When Sc3Ag2Al (P-3m1) is calculated with PET-OMAD-S (machine-learned potential), the elastic constant C44 is 31.92 GPa, the Voigt-Reuss-Hill Poisson ratio ν_VRH is 0.314, the polycrystalline longitudinal sound velocity is 4.901 km s⁻¹, the polycrystalline transverse sound velocity is 2.552 km s⁻¹ and the Debye temperature from elastic constants is 317.1 K.

We ran r2SCAN meta-GGA on HgAlAsSe (R3m) and found that its directionally averaged hole effective mass (harmonic mean) is 0.162 m_0.

We ran DFT (PBEsol) on YIr₂Zn (R3m) (in the unit cell of YCo₂Zn) and found that its D(E) averaged from about 0.2 eV below to about 0.2 eV above EF is 0.919 states/eV per atom and its mean magnitude of the group velocity on the Fermi surface is 2.650 10⁵ m/s.

We ran DFT (PBEsol) on gahnite (ZnAl₂O₄) ((001) in-plane biaxial strain of -1%) and found that its strain energy is 1.810 meV/atom and its mean in-plane stress σ∥ (positive = tensile) is -2.865 GPa.

We ran HSE06 hybrid DFT on HfCu₃Se₂S₂ (Cmm2) (remark: doubtful: it relaxed to a cell whose proportions differ from the given one's by over 8%) and found that its D(E) averaged from about 0.4 eV below to about 0.4 eV above EF is 0.450 states/eV per atom and its excess enthalpy over a mechanical mixture of P4̄3m HfCu₃S₄ and P4̄3m HfCu₃Se₄ is -14.07 meV/atom.

When VMoC (P31m) is calculated with r2SCAN meta-GGA, the phonon resistivity ρph perpendicular to c at room temperature is 43.02 uOhm cm, the e-ph resistivity at room temperature (I ∥ c) is 36.04 uOhm cm, the electron-phonon interaction constant lambda is 0.631 and the electron mean free path λ (300 K) is 3.166 nm.

When Zr₂SSeTe₂ (P3m1) is calculated with rVV10, the volume is 28 Å3/atom.

When Hg5Se4Te (R3m) is calculated with BEEF-vdW, the formation energy from the elements is -0.1 eV/atom.

We ran PET-OMAD-S (machine-learned potential) on HfRuIrAl (F-43m) (remark: without LO-TO splitting) and found that its highest phonon wavenumber at q = 0 (without LO–TO splitting) is 286 1/cm.

When K₂SrOsO₆ (Fm3̄m) is calculated with DD-RSH-CAM, the calculated band gap is 2.8 eV.

When paramontroseite VO₂ ((010) in-plane biaxial strain of -2.4%) is calculated with HSE06 hybrid DFT (remark: doubtful), the calculated band gap is 1.2 eV. In the lab, unstrained VO2 (P21/c) shows a band gap of 0.6 eV.

We ran HSE06 hybrid DFT on In₃Al₂P₂As₃ (R3m) ((0001) in-plane biaxial strain of -0.5%) and found that its εzz (z normal to the (0001) plane) is 0.272 %.

When La₂Sc₂AlN₅ (R3m) is calculated with PET-OMat-S (machine-learned potential) (remark: without LO-TO splitting), the highest phonon wavenumber at q = 0 (without LO–TO splitting) is 579 1/cm.

We ran HSE06 hybrid DFT on Ni3S2 (R32) and found that its D(E) averaged from about 0.2 eV below to about 0.2 eV above EF is 0.317 states/eV per atom.

When Mg₂GeSe₄ (Fd3̄m) (at 1.5 GPa) is calculated with HSE06 hybrid DFT, the calculated min. direct gap is 0.239 eV. Measurements on Mg2GeSe4 (orthorhombic, Pnma) at ambient pressure find a band gap of 2.02 eV (single crystal).

We ran PBE0 on HfSiO₄ (I4₁/amd) and found that its calculated band gap is 8.1 eV. Measurements on HfSiO4 (amorphous) find a band gap of 6.0 eV.

When Sb₃Se₂ (R3̄m) ((0001) in-plane biaxial strain of -1.2%) is calculated with SevenNet-l3i5 (machine-learned potential) (remark: without LO-TO splitting), the highest phonon wavenumber at q = 0 (without LO–TO splitting) is 164 1/cm.

We ran r2SCAN+rVV10 on CrSe₂ (Pa3̄) and found that its volume is 19 Å3/atom.

We ran HSE06 hybrid DFT on HfZr₂Ti₃Nb₃Ga₃ (Cmm2) and found that its D(E) averaged from about 0.4 eV below to about 0.4 eV above EF is 0.829 states/eV per atom and its excess enthalpy over a mechanical mixture of P4mm HfTiNbGa and P4mm ZrTiNbGa is 0.331 meV/atom.

When KAgO₂ (Pmmm) is calculated with SCAN, the volume is 15 Å3/atom.

We ran DFT (PBEsol) on TaNb2HfN4 (Pmm2) and found that its calculated band gap is 0.0 eV.

When KHS (R3m) is calculated with HSE06 hybrid DFT, the calculated min. direct gap is 4.392 eV.

When AlZn₂SbSO₅ (P1) is calculated with DFT (PBEsol), the directionally averaged hole effective mass (harmonic mean) is 0.893 m_0, the G_Hill is 56.81 GPa, the E_VRH is 148.2 GPa, the Voigt-Reuss-Hill Poisson ratio ν_VRH is 0.305 and the polycrystalline longitudinal sound velocity is 6.071 km s⁻¹.

We ran r2SCAN meta-GGA on Ir4SbAs3Te4 (Cm) and found that its highest phonon frequency at q = 0 for the cell used in the calculation is 256.8 1/cm and its excess enthalpy over a mechanical mixture of Pmn21 IrAsTe and Pmn21 IrSbTe is 17.00 meV/atom.

When LiCa2PSe (P4/mmm) is calculated with DFT (PBEsol), the volume is 25 Å3/atom.

We ran rMS-RPBEl on YAuOSe (Cmme) and found that its directionally averaged hole effective mass (harmonic mean) is 0.258 m_0.

We ran PET-OMat-S (machine-learned potential) on ScInAl₂N₄ (Cm) and found that its volume is 10 Å3/atom.

When Li2Cu (I4/mmm) is calculated with SevenNet-l3i5 (machine-learned potential) (remark: without LO-TO splitting), the highest phonon wavenumber at q = 0 (without LO–TO splitting) is 323 1/cm.

We ran r2SCAN meta-GGA on NbCu (P4/mmm) (remark: without LO-TO splitting) and found that its highest phonon wavenumber at q = 0 (without LO–TO splitting) is 234 1/cm.

When MgLaPdAg (R3m) is calculated with WC (remark: doubtful: it includes the strain energy of another functional's geometry), the formation energy from the elements is -0.5 eV/atom.

We ran PBEsol+U on GdGa3O6 (R3) and found that its net magnetic moment μ is 0.7 μ_B/atom.

When Pt₂CuAl (P4/mmm) is calculated with r2SCAN meta-GGA, the volume is 14 Å3/atom.